- Sn3Ge3N8 (space group R3), +0.8% biaxial strain in the (0001) plane: PET-MAD-S 1.6 (machine-learned potential) energy relative to the unstrained structure 1.487 meV atom⁻¹, half-trace of the in-plane stress tensor (compression negative) 2.293 GPa
- Na5AgF6 (space group P2/m), +0.8% strain applied along the [100] axis: PBE+D3 conduction-band effective mass 0.69 mₑ
- Al6PAs5 (space group P3m1): MACE-MPA-0 (machine-learned potential) formation energy per atom -0.50 eV/atom
- ZrW5N6 (space group P-31m), -1% strain applied along the [1-100] axis: r²SCAN D(E) averaged from about 0.4 eV below to about 0.4 eV above E_F 0.419 states/eV per atom
- RbFeTe2 (space group C2/c), (100) in-plane biaxial strain of -0.75%: PET-OMat-S (machine-learned potential) mean atomic volume 35.6 Å³/atom
- Re2Mo2S7Se (space group P3m1): PBE+D3(BJ) formation energy per atom -0.66 eV/atom
- K2CaFeF7 (space group Imma): PBE+U highest spin magnetic moment among all atomic sites 4.440 μB
- Na2PdC2 (space group P-3m1), 5 GPa: BLYP (remark: doubtful) m_h* (harmonic average over directions) 1.859 mₑ